Computed values

At the DFT-HSE06 level, BrCl2Cs (space group No. 194) (ε_biax = +2% in the (0001) plane) shows a conduction-band effective mass of 1.50 m_e.
At the HSE06+D3 level, ordered Sb2AsTe0.5S1.5 (space group No. 8) (-0.8% uniaxial deformation along [010]) shows a calculated smallest direct gap of 0.604 eV, an energy difference ΔE with respect to the unstrained lattice of 0.398 meV/atom and a uniaxial stress (+ tensile, − compressive) of -0.594 GPa.